{"formula": "YMnO3", "sg": "P63cm", "case": "at 600 K", "xc": "r2SCAN+U", "cubic forces at classical thermal displacements percent of harmonic": 21, "four phonon percent of heat carrying phonons scattering": 8, "tunnelling percent of conductivity": 17}
{"formula": "Cu2HgSnSe4", "sg": "Pmn21", "case": "at 300 K", "xc": "r2SCAN+rVV10", "cubic forces at classical thermal displacements percent of harmonic": 24, "four phonon percent of heat carrying phonons scattering": 23, "tunnelling percent of conductivity": 7}
{"formula": "BiIn2IrO8", "sg": "Cmmm", "case": "at 600 K", "xc": "r2SCAN", "cubic forces at classical thermal displacements percent of harmonic": 20, "four phonon percent of heat carrying phonons scattering": 16, "tunnelling percent of conductivity": 6}
{"formula": "BaZn(SeO3)2", "sg": "P21/c", "case": "at 300 K", "xc": "r2SCAN", "cubic forces at classical thermal displacements percent of harmonic": 17, "four phonon percent of heat carrying phonons scattering": 33, "tunnelling percent of conductivity": 46}
{"formula": "La3O4Br", "sg": "Cmcm", "case": "at 600 K", "xc": "r2SCAN", "cubic forces at classical thermal displacements percent of harmonic": 21, "four phonon percent of heat carrying phonons scattering": 19, "tunnelling percent of conductivity": 18}
{"formula": "stannite Cu2CdSiTe4", "case": "at 300 K", "xc": "r2SCAN+rVV10", "cubic forces at classical thermal displacements percent of harmonic": 21, "four phonon percent of heat carrying phonons scattering": 18, "tunnelling percent of conductivity": 2}
{"formula": "CuAlCl4", "sg": "P-42c", "case": "at 300 K", "xc": "r2SCAN", "cubic forces at classical thermal displacements percent of harmonic": 22, "four phonon percent of heat carrying phonons scattering": 29, "tunnelling percent of conductivity": 25}
{"formula": "Hf2N2S", "sg": "Immm", "case": "at 600 K", "xc": "r2SCAN", "cubic forces at classical thermal displacements percent of harmonic": 18, "four phonon percent of heat carrying phonons scattering": 15, "tunnelling percent of conductivity": 3}
{"formula": "AgBiO2", "sg": "P21/m", "case": "at 600 K", "xc": "r2SCAN+rVV10", "cubic forces at classical thermal displacements percent of harmonic": 26, "four phonon percent of heat carrying phonons scattering": 17, "tunnelling percent of conductivity": 14}
{"formula": "Ca5FeO6", "sg": "C2/m", "case": "at 300 K", "xc": "r2SCAN+U", "cubic forces at classical thermal displacements percent of harmonic": 15, "four phonon percent of heat carrying phonons scattering": 14}
{"formula": "Sr5Sb3F", "sg": "I4/mcm", "case": "at 600 K", "xc": "r2SCAN+rVV10", "cubic forces at classical thermal displacements percent of harmonic": 26, "four phonon percent of heat carrying phonons scattering": 23, "tunnelling percent of conductivity": 39}
{"formula": "MAX-phase Mo2GaC", "case": "at 300 K", "xc": "r2SCAN", "cubic forces at classical thermal displacements percent of harmonic": 17, "four phonon percent of heat carrying phonons scattering": 7, "tunnelling percent of conductivity": 2}